Calculated properties

pristine platinum (111) substrate, surface Pt atom (bonded to 9 Pt, and to N of the adsorbate; 0.1 Å above the adsorbate-free surface's top heavy atom; one of 2 alike) beside the adsorbed product of the step NH3 → NH2* + H* (NH3 dissociates at a bond to H), coverage 0.94 per nm² by r2SCAN on r2SCAN+rVV10 geometries (remark: the program warned about the relaxation's electronic state; the product may have lower forms) → ground-state Bader charge of Pt 0.14 e, net Bader charge of the core-ionized platinum atom, core-hole charge included 0.16 e
bare Ag(111), ordered monolayer of the phosphonic acid C11H25O4P (R-PO(OH)2 → RPO3H* + ½ H2, R = 11-hydroxyundecyl), 3.47 molecules per nm², 1 per cell by r2SCAN+rVV10 on rev-vdW-DF2 geometries (remark: not checked against measurements) → monolayer formation energy per molecule from the uncoated substrate and the vapor (negative values favorable) -2.26 eV, WF of the uncoated surface 4.56 eV
SiO₂(10-10) (α-quartz) hydroxylated with 7.6 vicinal silanols per nm², In atom (bonded to 3 C, and to O of the surface) of intact adsorbed InMe3, coverage 0.76 per nm² by PBEsol ΔSCF on r2SCAN+rVV10 geometries (remark: its lab check passed, but had no case like this; its calibration, in a metal, may not carry over) → In 3d5/2 binding energy (referenced to the vacuum level of the adsorbate-free surface, calibrated to one measured line) 449.52 eV
reaction Si(OH)₃-OSn(OH)₃ + OH⁻ (aqueous Si–O cleavage, Sn silicate cluster model), 3 further explicit waters, etchant at 1 mol/L, associative path by ωB97M-V/C-PCM//B3LYP-D4 (remark: this method missed its lab check; includes the metal's uptake of water; the metal may hold too few waters; forms with a further bridge, which can be much lower, were left out) → ΔG(separated reactants → reactant complex) at 25 °C -115.3 kJ mol⁻¹, Gibbs free energy of the first transition state (Si-O bond formation and H transfer) relative to the separated reactants at 25 °C -42.9 kJ mol⁻¹, ΔGIM relative to the sum of the isolated reactants (adduct intermediate, T = 25 °C) -67.7 kJ mol⁻¹, G_rel(TS2) at 25 °C (Si–O bond rupture, isolated reactants = 0) -57.2 kJ mol⁻¹, Gibbs free energy of the product complex relative to the separated reactants at 25 °C -105.1 kJ mol⁻¹
unmodified MgO (100) surface, ordered monolayer of the carboxylic acid C7H6O2 (R-COOH → RCOO* + H*, R = phenyl, H* on a surface anion), 4.55 molecules per nm², 2 per cell by rev-vdW-DF2 (remark: not checked against measurements) → monolayer formation energy per molecule from the uncoated substrate and the vapor (negative values favorable) -1.73 eV, energy change per unit area on reaction of the gas with the uncoated surface (negative if energy is released) -7.9 eV/nm²
Si₀.₅Ge₀.₅(100)-2×1 with one F saturating the dangling bond of each dimer atom, etch step (*Si)GeF3 + *Ge-F → *Si + *Ge + GeF4(g) (GeF4 leaving, with a neighbour's F; once the site has reacted with 2 F2), at the Ge that starts bonded to F at 1.70, F at 1.76, F at 1.76, F at 2.27 and Si at 2.37 Å, whose 2.37 Å bond breaks, 1.22 nm² cell by HSE06-D3(BJ)//r2SCAN+rVV10 with a ωB97M-V cluster correction (remark: not checked against measurements; may include the relief of strain in an etched pit; one random arrangement of the alloy) → reaction energy to the adsorbed final state, before desorption 1.41 eV
corundum (Al₂O₃), tungsten at an interstitial site (Wᵢ), net spin 1 μB at charge +1 and 0 μB at charge 0 by HSE → (+1/0) CTL above the VBM 6.22 eV, (+1/0) CTL below the CBM 1.90 eV
interstitial O in amorphous InGaZnO4 (cooled at 3 K/ps), at a site where it rests at charge 0 as a peroxide ion, with O bonded to Ga at 2.01 Å, In at 2.19 Å, In at 2.30 Å, and O bonded to Zn at 1.96 Å, In at 2.42 Å, Fermi level at the conduction band minimum, against ½O2 by DD-PBE0 (remark: a learned potential made the glass; not checked against measurements, and a related check on crystals missed; one site in one model) → energy required to form the defect in charge state 0 1.12 eV, energy required to form the defect in charge state -2 -1.44 eV
reaction IrCp(CO)2* → IrCp(CO)* + CO* on Ir(211) precovered with 7.7 CO per nm², 1.82 nm² cell by r2SCAN+rVV10//rev-vdW-DF2 (remark: the same calculation in rev-vdW-DF2 missed its lab check on clean surfaces' barriers) → ETS − E(gas-phase reactant) -3.55 eV, TS energy shift, covered minus clean surface, gas-referenced 1.90 eV
bare rutile TiO2(110), Ti atom (in Cl3Ti; bonded to 3 Cl, and to 3 O of the surface) of the adsorbed product of the step TiCl4 → TiCl3* + Cl*, coverage 0.87 per nm² by HSE06 ΔSCF on r2SCAN+rVV10 geometries (remark: its lab check passed, but had no case like this; its calibration, in a metal, may not carry over; the product may have lower forms; less sure for a transition metal in a compound) → Ti 2p3/2 binding energy (referenced to the vacuum level of the adsorbate-free surface, calibrated to one measured line) 463.78 eV
cubic OsSi (Pm-3m), suspended (111)-oriented film, 2.97 nm in thickness,, 35 atomic layers, both faces Si-terminated, 300 K, current along [1-21] by PBEsol + non-self-consistent spin-orbit coupling on rescaled r2SCAN geometries (remark: not checked against measurements) → width-normalised Sharvin conductance GSh/W 10.5 G₀/nm, conductance per unit cross-section in the ballistic limit 0.275 ×10¹⁵ S/m², area-normalized ballistic conductance relative to bulk 0.803, σ/σ_bulk (same constant τ) 0.492
SiH₂CH₃(ads) → CH₃(ads) + SiH₂(ads) on Mo/Si-terminated t-MoSi₂(110) by harmonic transition-state theory on rev-vdW-DF2 (remark: this method missed its lab check on barriers) → 200 °C forward rate constant, log10(k/s⁻¹) 1.4, 300 °C forward rate constant, log10(k/s⁻¹) 3.4, 400 °C forward rate constant, log10(k/s⁻¹) 4.8, lg(k_rev/s⁻¹) at 300 °C, site-normalised, unit coverages 5.5